crystal & system & method & remark & result \\
\hline
clean RuAl(110) surface & C atom (bonded to 2 C and N) of intact adsorbed aniline, at a coverage of 1.00/nm² & PBEsol ΔSCF on r²SCAN+rVV10 geometries & its lab check passed, but had no case like this & core-level C 1s binding energy (from the Fermi level, calibrated to one measured line) 285.39 eV \\
am-SiO2 with a surface OH concentration of 4.1 per nm² & C atom (in a molecule with no bond to the surface; bonded to 2 H, N and C) of intact adsorbed BuNH2, at a coverage of 0.69/nm² & r²SCAN ΔSCF on r²SCAN+rVV10 geometries & its lab check passed, but had no case like this; one small patch, and a learned potential made the glass; the surface is metastable, as it has a lower form & core-level C 1s binding energy (from the vacuum level of the adsorbate-free surface, calibrated to one measured line) 291.36 eV \\